First-principles data

At the r²SCAN level, Os-Si divacancy in OsSi (Pm-3m) (remark: this method missed its lab check on diffusion in compounds; uses lower magnetic states in which it wasn't relaxed) shows an E_f,eff (300 °C, stoichiometric composition) of 2.01 eV.
According to RPBE, the Cu adatom on Al-terminated θ-CuAl2(211) (ideal cut, lowest-energy termination) (remark: not checked against measurements; this ideal face wouldn't be stable in equilibrium) has an effective formation energy, measured from the perfectly stoichiometric bulk crystal at 300 °C of 0.03 eV.